First-principles data

Compound & Space group & Case & Method & Result \\
\hline
orthorhombic Rh$_{3}$AuZn$_{4}$ & No. 47 & Al$_{\mathrm{Zn}}$ center (next to 4 Au and 4 Rh), 1 in 16 & r2SCAN+rVV10 & density of states within about 0.4 eV of the Fermi energy 0.284 states/eV per atom \\
orthorhombic Sc$_{3}$Mn$_{2}$CuPb$_{3}$ & No. 38 & - & vdW-DF & density of states within about 0.4 eV of the Fermi energy 0.815 states/eV per atom; DOS spin polarization near E$_{F}$ -41.11 %; largest atomic spin magnetic moment 3.493 Bohr magnetons \\
Rb2Au6SnSi & R3m & - & DFT (PBEsol) & density of states within about 0.4 eV of the Fermi energy 0.229 states/eV per atom; highest phonon frequency at q = 0 for the cell used in the calculation 324.4 1/cm \\
trigonal TaPt$_{3}$Se$_{8}$ & No. 164 & S$_{\mathrm{Se}}$ center (site 2 of 4), 1 in 24 & optB88-vdW & density of states within about 0.4 eV of the Fermi energy 0.251 states/eV per atom \\
monoclinic Zr$_{2}$FeSi$_{2}$ & No. 12 & - & EV93 & density of states within about 0.4 eV of the Fermi energy 0.621 states/eV per atom \\
hexagonal Ba$_{5}$Al$_{6}$ & No. 187 & - & BEEF-vdW & density of states within about 0.4 eV of the Fermi energy 0.687 states/eV per atom \\
rhombohedral TlYbS$_{2}$ & No. 166 & V$_{\mathrm{S}}^{0}$ center, 28-atom cell & DFT (PBEsol) & density of states within about 0.4 eV of the Fermi energy 0.324 states/eV per atom \\
Zr3Co2Ga4 & P-6 & - & r2SCAN+rVV10 & density of states within about 0.4 eV of the Fermi energy 0.509 states/eV per atom \\